Computed values

| crystal | symmetry | system | functional | remark | result |
|---|---|---|---|---|---|
| SrTiO3 | Pm-3m | cubic perovskite structure, in shear on (110) along [001], other stresses relaxed | DFT (r2SCAN) | in r2SCAN the structure is unstable, or nearly so, even before it's strained | volume change (at 1.4% shear strain) 0.0 %; volume change (at 3.5% shear strain) 0.0 %; volume change (at 7% shear strain) 0.1 %; volume change (at 10.5% shear strain) 0.2 %; volume change (at 14% shear strain) 0.4 %; volume change (at 17.5% shear strain) 0.7 % |
| W | Im-3m | in biaxial tension in (100), equal strains in the plane, free along its normal | DFT (r2SCAN) | - | volume change (at 9.5% biaxial strain) 11.3 %; volume change (at 10% biaxial strain) 10.7 % |
| RuAl | Pm-3m | in uniaxial strain normal to (111), lateral lattice held | DFT (r2SCAN) | run without spin, though a magnetic state lies lower at the highest stress; past the first instability in r2SCAN | volume change (at 18% tensile strain) 18.0 %; volume change (at 21% tensile strain) 21.0 %; volume change (at 24% tensile strain) 24.0 %; volume change (at 27% tensile strain) 27.0 %; volume change (at 30% tensile strain) 30.0 %; volume change (at 33% tensile strain) 33.0 % |
| NiAl | Pm-3m | under a constant hydrostatic pressure of 4 GPa, in tension along [100], other stresses relaxed, stress and strain counted from the hydrostatic state | DFT (r2SCAN) | - | volume change (at 1% tensile strain) 0.2 %; volume change (at 2.5% tensile strain) 0.5 %; volume change (at 5% tensile strain) 1.0 %; volume change (at 7.5% tensile strain) 1.4 %; volume change (at 10% tensile strain) 1.8 %; volume change (at 12.5% tensile strain) 2.2 % |